Simulation summary

We ran r2SCAN+rVV10 on a freestanding HfO₂ membrane with (110) faces and 8 cation layers, derived from the tetragonal P42/nmc polymorph (indexing cell: 3.6 × 3.6 × 5.2 Å, in-plane lattice: relaxed, reference area: as cut, surfaces: bare) (remark: not checked against measurements) and found that its mean nearest-neighbor cation–anion distance in cation layer 1 from the face with higher E_vac is 2.051 Å, its mean nearest-neighbor cation–anion distance in cation layer 2 from the face with higher E_vac is 2.124 Å, its mean nearest-neighbor cation–anion distance in cation layer 3 from the face with higher E_vac is 2.148 Å, its mean nearest-neighbor cation–anion distance in cation layer 4 from the face with higher E_vac is 2.146 Å, its mean nearest-neighbor cation–anion distance in cation layer 5 from the face with higher E_vac is 2.145 Å and its mean nearest-neighbor cation–anion distance in cation layer 6 from the face with higher E_vac is 2.147 Å.
We ran PBEsol on the band of the antisymmetric deformation of CH3 bonded to three Mo (the higher in wavenumber of 2 such; one mode per cell) at the reacting site after the step OMe* → O* + CH3* (earlier: OMe is adsorbed alone) on clean Mo(110) (1.1 nm² surface cell) (remark: such values missed their lab check in r2SCAN+rVV10; the product may have lower forms) and found that its harmonic wavenumber is 1328 1/cm.
We ran transition-state theory on r2SCAN+rVV10 on the etch step (*Ge)(*GeH)GeF2 → the surface without it + GeF2(g) (GeF2 leaving; once the site has reacted with 1 HF) on H-terminated Ge(110) (one H per surface Ge atom) (cell area 1.36 nm²) (remark: this method missed its lab check on barriers) and found that its decadic logarithm of the rate coefficient in s⁻¹ for passage over the barrier at 25 °C is -12.9, its decadic logarithm of the rate coefficient in s⁻¹ for passage over the barrier at 250 °C is -1.3 and its decadic logarithm of the rate coefficient in s⁻¹ for passage over the barrier at 600 °C is 4.9.
We ran r2SCAN on S substituting for Si at the (114)[1-10] symmetric tilt grain boundary in C11b WSi2 (substituting for Si 1.9 Å from the boundary plane, one solute atom per 0.82 nm²) (remark: not checked against measurements) and found that its segregation energy relative to a substitutional site in bulk WSi₂ (negative = favorable segregation) is -1.09 eV.
When an unsupported monoclinic θ-Al₂O₃(010) film (C2/m, 10 cation layers) (Miller indices referred to a 11.8 × 2.9 × 5.6 Å cell, 3 HF adsorbed per 64 Å² surface cell on each side) is calculated with r2SCAN on r2SCAN+rVV10 geometries (remark: not checked against measurements; sensitive to the arrangement of H), the absolute vacuum-level difference between the two surfaces is 0.00 eV.
We ran RPBE//rev-vdW-DF2 on O* on Ru(0001) with 4.9 pre-adsorbed C₂H₅* per nm² (supercell area of 1.02 nm²) (remark: the same calculation in rev-vdW-DF2 missed its lab check on clean surfaces; the layer has a lower arrangement that the search missed; the search may have missed a lower arrangement of the layer) and found that its formation energy w.r.t. H₂O(g) + H₂(g) is -0.12 eV and its E_ads − E_ads(clean surface), positive if weaker is 0.06 eV.
We ran LC-ωPBE-D3(BJ)/SMD//B3LYP-D4 on the aqueous cleavage of the Si-O bond of SiF3-OSi(OH)F2 (a cluster model of SiO2) by water (helped by H3PO4) (3 further explicit waters, etchant at 1 mol/L, associative path) (remark: this method missed its lab check) and found that its Gibbs free energy of the reactant complex relative to the separated reactants at 25 °C is 4.3 kJ/mol, its Gibbs free energy at 25 °C of adduct intermediate Int1 referenced to the infinitely separated reactants is 3.5 kJ/mol, its relative free energy of the second transition structure (H transfer) at 25 °C, with the sum of the isolated reactants set to zero is 3.7 kJ/mol, its Gibbs free energy of the second intermediate (adduct) relative to the separated reactants at 25 °C is -6.0 kJ/mol, its Gibbs free energy change for forming the third intermediate (adduct) from the isolated reactants at 25 °C is 30.3 kJ/mol and its free energy of the Si–O bond-breaking transition state TS4 relative to the isolated reactants at 25 °C is 39.5 kJ/mol.
We ran r2SCAN on the 13 O atoms (those within 4 Å of the defect) at an O vacancy holding one H (charge +1; as H on metal; the missing O was bonded to 1 In and 2 Ga; nearest metals Ga at 1.8 Å, Ga at 1.9 Å, In at 2.4 Å, Ga at 3.2 Å and Ga at 3.5 Å) in amorphous phase of In-Ga-Zn-O with 1:4:1 cation stoichiometry (remark: not checked against measurements; a learned potential made the glass; without the cell's charged background, about 0.2 eV higher per unit of positive charge) and found that its mean initial-state chemical shift in O 1s binding energy with respect to the same sites in the defect-free host is 0.13 eV.
We ran binary-encounter-Bethe (BEB) theory on G0W0 levels//ωB97X-D3(BJ) on gaseous [AlMe2Cl]2 (name: chlorodimethylaluminium dimer) (remark: not checked against measurements) and found that its electron-impact total ionization cross section (TICS) at 12 eV is 0.587 Å², its electron-impact total ionization cross section (TICS) at 15 eV is 3.33 Å², its electron-impact total ionization cross section (TICS) at 20 eV is 9.84 Å², its electron-impact total ionization cross section (TICS) at 30 eV is 18.4 Å², its electron-impact total ionization cross section (TICS) at 50 eV is 24.7 Å² and its electron-impact total ionization cross section (TICS) at 70 eV is 25.5 Å².
We ran optB88-vdW//rev-vdW-DF2 on the elementary step H₂O₂(ad) → OOH(ad) + H(ad) on acac-modified Rh(111) (ligand density 1.9 nm⁻²) (1.57 nm² cell, acac: acetylacetonate) (remark: the same calculation in rev-vdW-DF2 missed its lab check on clean surfaces' barriers; any barrier to entering the layer is left out; only an estimate, as no saddle converged; a reactant or product has no intact minimum; further bonds break past the saddle) and found that its E_TS − E(gas-phase reactant) is -0.34 eV.
We ran PBEsol ΔSCF on r2SCAN+rVV10 geometries on a Ta atom (in Cl4Ta; bonded to 4 Cl, and to O of the surface) of the adsorbed product of the step O-H* + TaCl5 → O-TaCl4* + HCl on hydroxylated hexagonal La₂O₃(0001) (10.0 OH/nm²) (coverage 0.83 × 10¹⁴ cm⁻²) (remark: its lab check passed, but had no case like this; one of several forms of this termination; the surface is metastable, as it has a lower form; its calibration, in a metal, may not carry over; the product may have lower forms; a little less sure, as it converged slowly; less sure for a transition metal in a compound) and found that its binding energy E_b of the tantalum 4f7/2 level with respect to the vacuum level of the surface without adsorbates (calibrated to one measured line) is 30.51 eV.
We ran r2SCAN on an O atom (bonded to 2 Ga and 1 Zn; 3.22 Å from the defect) at interstitial H (charge +1; as a hydroxyl; nearest metals Ga at 2.3 Å, Zn at 2.5 Å, Zn at 2.5 Å, Ga at 2.9 Å and Ga at 3.1 Å) in amorphous gallium zinc oxide with an atomic Ga:Zn ratio of 2:1 (remark: such values missed their lab check; a learned potential made the glass) and found that its electric quadrupole coupling constant C_Q of the O-17 nucleus is 5.67 MHz and its η (EFG) is 0.70.
We ran ωB97M-V/SMD//B3LYP-D4 on the aqueous oxidation of the Si-H bond of Si(GeH3)3-H (a cluster model of SiGe) by ClO⁻ (3 further explicit waters, etchant at 1 mol/L, an alternative to the lowest path found, one-step oxidation) (remark: this method missed its lab check; only the oxidant's O transfer was searched, and its Cl transfer may be much faster) and found that its largest free energy barrier at 25 °C measured from the reactants or any preceding minimum is 102.9 kJ/mol.
When an O atom (neighbours Zn at 1.87 Å (which has 4 O), Zn at 1.89 Å (4 O), In at 2.02 Å (6 O); 2.35 Å from the defect) at an O vacancy holding two H (charge 0; as two H on metals; the missing O was bonded to 2 In and 2 Zn; nearest metals Zn at 2.1 Å, Zn at 2.1 Å, In at 2.2 Å, In at 2.8 Å and Zn at 3.2 Å) in amorphous indium zinc oxide with an atomic In:Zn ratio of 1:5 is calculated with r2SCAN (remark: such values missed their lab check; a learned potential made the glass), the electric quadrupole coupling constant C_Q of the O-17 nucleus is 4.53 MHz and the η (EFG) is 0.51.
We ran LAK on r2SCAN geometries on an O atom (bonded to 3 Ga; 3.15 Å from the defect) at an O vacancy with one H 2.6 Å away (charge -1; as H on metal; the missing O was bonded to 4 Ga; the metals nearest to the vacant site are Ga at 1.5 Å, Ga at 1.8 Å, Ga at 2.3 Å, Ga at 2.3 Å and Ga at 3.3 Å) in amorphous Ga2O3 (remark: such values missed their lab check; a learned potential made the glass; metals trap two of the electrons) and found that its electric quadrupole coupling constant C_Q of the O-17 nucleus is 3.94 MHz.
When C₃H₃N₂⁻ binding to [Ir(H₂O)₆]³⁺ in water (giving [Ir(C₃H₄N₂)(OH)(H₂O)₄]²⁺ + H₂O) (ligand, in any protonation state: pyrazole) is calculated with PBE0-D3(BJ)/SMD//B3LYP-D4 with 12 explicit outer waters (remark: the same calculation in ωB97M-V/SMD missed its lab check; the method's mean absolute error on like measurements is 3.3 log units; a structure keeps a stray imaginary mode), the common logarithm of the equilibrium binding constant at 25 °C is 21.6.
When Hf(NH₂)Br₄* → Hf(NH)Br₄* + H* on Hf/N-terminated HfN(100) is calculated with r2SCAN+rVV10//rev-vdW-DF2 (remark: this method puts whole depositions too far uphill), the surface reaction energy ΔE, each adsorbate in its own cell is -0.45 eV.
When a Ga atom (bonded to 5 O; 3.57 Å from the defect) at an O vacancy (charge 0; the missing O was bonded to 1 In, 1 Ga and 1 Zn; nearest metals Ga at 1.7 Å, Zn at 1.9 Å, In at 2.4 Å, Zn at 3.0 Å and Zn at 3.5 Å) in amorphous phase of In-Ga-Zn-O with 4:2:3 cation stoichiometry is calculated with r2SCAN (remark: not checked against measurements; a learned potential made the glass; with the core hole its sign may differ), the ΔE_B(Ga 1s, initial state) with respect to the pristine-film Ga average is 0.34 eV and the initial-state Ga 1s core-level binding energy shift relative to the same atom in the defect-free structure is 0.07 eV.
We ran HSE06 ΔSCF on r2SCAN+rVV10 geometries on a Cl atom (in Cl2HSi; bonded to Si, and to Ti of the surface; one of 2 alike) of reacted SiHCl3 (split into Cl2HSi (on O and Ti) and Cl (on Ti)) on bare anatase TiO2(101) (coverage 0.86 per nm²) (remark: not checked against measurements; other products may be lower) and found that its ΔBE(Cl 2p3/2) vs. Cl bonded to Si in SiHCl₃(g) is -1.01 eV.
When the band of the N-H stretch of weakly hydrogen-bonded NH bonded to two Si (one mode per cell) at the reacting site before the step N-H* + N-HfCl3* → (N)2HfCl2* + HCl (earlier: HfCl4 binds at N-H and loses Cl as HCl) on (0001) face of beta-Si₃N₄ carrying 6.0 NH₂ sites and 6.0 NH sites per nm² (1.5 nm² surface cell) is calculated with rev-vdW-DF2, the mean bond distance of the stretching bonds is 1.024 Å.
We ran rev-vdW-DF2 on the band of the antisymmetric Si-O stretch of O bonded to two Si (one mode per cell) at the reacting site before the step O-SiMe3* + AlMe3 → O-AlMe2* + SiMe4 (earlier: SiMe3(NMe2) binds at O-H and loses NMe2 as HNMe2) on SiO₂(101) (α-cristobalite, 4.9 single silanols/nm²) (1.6 nm² surface cell) and found that its mean bond distance of the stretching bonds is 1.640 Å.
When an O atom (neighbours Zn at 1.95 Å (which has 4 O), In at 2.16 Å (5 O), In at 2.17 Å (6 O), In at 2.47 Å (5 O)) in amorphous In-Zn oxide (In:Zn = 5:1) (defect-free, quenched sample 5) is calculated with HSE06 ΔSCF on r2SCAN geometries (remark: not checked against measurements; a learned potential made the glass), the ΔBE(O 1s) relative to the O mean in the defect-free film is 0.31 eV.
We ran harmonic transition-state theory on RPBE//rev-vdW-DF2 on SiH₂I₂* → SiH₂I* + I* on Ni-precovered, Si-terminated NiSi₂(111) (15.6 Ni/nm²) (supercell area of 1.15 nm²) and found that its log10 of the backward rate constant in site⁻¹ s⁻¹ at 300 °C and unit coverages is 5.6 and its log10 of the fraction of gas-phase collisions with the surface that lead to reaction at 300 °C is 0.0.
When a free-standing 1.12 nm thick (101) film of CuAl2 (I4/mcm) (18 atomic layers, both faces Al-terminated and cut 0.34 Å above the next Cu layer, with 4.3 H atoms/nm² adsorbed in an ordered layer on the top face, 300 K, current along [010]) is calculated with r2SCAN (remark: not checked against measurements), the ballistic conductance divided by width (G_b/W) is 7.25 G₀/nm, the area-normalized ballistic conductance is 0.500 ×10¹⁵ S/m², the Sharvin conductance per unit area relative to the bulk value is 0.539 and the fraction of bulk conductivity at the same constant scattering time is 0.321.